Crystal & Space group & Case & Functional & Remark & Result \\
\hline
PtZn7 & Fm-3m & - & HSE06 & - & density of states within about 0.4 eV of the Fermi level 0.190 states/eV per atom \\
CdO (cadmium(II) oxide) & P6_3mc, hexagonal & neutral cadmium self-interstitial (Cd_i), O-rich case, periodic cell with 32 atoms & SCAN+rVV10 & doubtful: it includes the strain energy of another functional's geometry & formation energy 4.2 eV \\
GaIn3As3Sb & Pmm2, orthorhombic & germanium-on-arsenic substitution (Ge_As) (next to 2 Ga and 2 In), substitution level 1/12 & HSE06 & - & theoretical gap between filled and empty levels 0.000 eV \\
In3Au6Sb2 & P2_1/c, monoclinic & (010) slab, 11.3 Å thick film & TM & doubtful & density of states within about 0.2 eV of the Fermi level 0.324 states/eV per atom \\